Formula, Symmetry, Case, Functional, Remark, E_surf [J/m^2]
Ti3SnO, Pm-3m, (310) surface plane, r²SCAN+rVV10, -, 1.65
ordered Hf2IrPdSnSb0.5As0.5, Pm, (101) surface plane, DFT-r2SCAN, -, 1.38
Sn7Nb4O24, P2/m, (100) surface plane, DFT-r2SCAN, may be polar, 1.34
HoScReOs3, R3m, (01-15) surface plane, DFT-r2SCAN, -, 2.53
MoO3, Cc, (10-1) surface plane, DFT-r2SCAN, -, 0.37
AgTaO3, C2/m, (11-1) surface plane, DFT-r2SCAN, perhaps lowered by a distortion, 0.80
WO2, Pbcn, (111) surface plane, r²SCAN+U, -, 1.46
SrBr2, Pa-3, (201) surface plane, r²SCAN+rVV10, -, 0.35
Cu(HSO4)2, P2_1/c, (010) surface plane, r²SCAN+U+rVV10, -, 0.42
Hf2Ge8TaMoF32, P-1, (01-1) surface plane, r²SCAN+rVV10, perhaps lowered by a distortion, 0.22
La4Si4O13, P-1, (010) surface, DFT-r2SCAN, -, 0.78
Ca17CuMo5ReO36, P1, (10-2) surface, DFT-r2SCAN, -, 0.94
Cs2Sr3Ti4O11F2, Amm2, (120) surface plane, r²SCAN+rVV10, perhaps lowered by a distortion, 1.08
Li2MgGeSe4, I-42m, (001) surface plane, r²SCAN+rVV10, -, 0.53
Cs2GeCl4, C2/m, (101) surface plane, r²SCAN+rVV10, -, 0.22
Ti10GaSb6, P-31m, (11-20) surface plane, DFT-r2SCAN, -, 1.22
Ti2Au2BN, P-3m1, (0001) surface plane, DFT-r2SCAN, -, 0.86
HfZn, Pm-3m, (221) surface plane, DFT-r2SCAN, -, 2.08
AlIr2O6, P21/c, (100) surface, DFT-r2SCAN, -, 1.82
GeSi2C3, Cmc2_1, (110) surface plane, DFT-r2SCAN, -, 2.63
Ba8ZnB6N12, Fd-3m, (210) surface plane, DFT-r2SCAN, perhaps lowered by a distortion, 0.83
TaGeSi, P4/nmm, (001) surface, DFT-r2SCAN, -, 1.17
ordered Ga0.2Al0.8N, I-4, (312) surface plane, DFT-r2SCAN, -, 2.43
MgSc2SnN4, I4/mmm, (100) surface plane, DFT-r2SCAN, -, 1.21